Calculated properties

We ran PBEsol on rhombohedral barium titanate [R3m] (+1.5% uniaxial strain along [11-20], other dimensions held) and found that its computed E_g is 2.28 eV. Experiment gives unstrained BaTiO3 (tetragonal perovskite) a band gap of 3.2 eV (approximate value).
When NbZn2 [P6/mmm] is calculated with HSE06 (remark: without LO-TO splitting), the top zone-centre optical mode is 259 cm⁻¹.
When tetragonal GaIr2Zn [P4/mmm] (on the lattice of Ir2ZnAl) is calculated with r2SCAN-L, the near-Fermi-level density of states (DOS, window half-width ≈ 0.2 eV) is 0.213 states/eV per atom and the Fermi velocity averaged over the Fermi surface is 10.09 10⁵ m/s.
When In2Ga2AlP5 [R3m] is calculated with PET-OMAD-S (machine-learned potential) (remark: without LO-TO splitting), the top zone-centre optical mode is 433 cm⁻¹.
When monoclinic Cl2Se2Zr [C2/m] is calculated with rev-vdW-DF2, the computed E_g is 0.67 eV.
We ran vdW-DF3-opt1 on cubic BeTe (beryllium telluride) [F-43m] (+2.4% biaxial strain in the (110) plane) and found that its ΔE vs. the undeformed cell is 10.02 meV per atom and its half-trace of the in-plane stress tensor (compression negative) is 3.059 GPa.
When rhombohedral Pt2RbSe3 [R-3m] is calculated with AK13, the computed E_g is 1.54 eV.
When rhombohedral Cu3Si2 [R-3m] is calculated with HSE06, the lowest zone-center optical phonon frequency (negative if imaginary) is 79.72 cm⁻¹.
When rhombohedral AlCZr2 [R3m] is calculated with SevenNet-0 (machine-learned potential), the formation energy is -0.67 eV per atom.
We ran r2SCAN on MgCd3O4 [P-43m] (-1.5% uniaxial strain along [110]) and found that its computed smallest direct gap is 0.861 eV.
When monoclinic Ge2O7SnZr [C2] is calculated with HSE06, the computed smallest direct gap is 4.137 eV.
When orthorhombic InN5Sc3Y [Imm2] is calculated with PET-OMAD-S (machine-learned potential) (remark: without LO-TO splitting), the top zone-centre optical mode is 614 cm⁻¹.
When tetragonal CaCoP2Rh [I-4m2] (+1.5% shear strain between [110] and [001]) is calculated with HSE06 (remark: doubtful: the cells may differ in a second way, such as a distortion that only some of them made, so their differences needn't come from the stated change), the magnetic moment per atom is 0.31 μB per atom.
We ran PBEsol on triclinic F6InRbSn [P1] and found that its static k value is 14.1.
When zincblende strontium oxide is calculated with PBEsol, the formation energy is -2.65 eV per atom. Experimentally, SrO (rock salt, Fm-3m) has a formation enthalpy of -141 kcal/mol.
We ran HSE06 on tetragonal CuSiY [P4/nmm] and found that its computed E_g is 0.00 eV.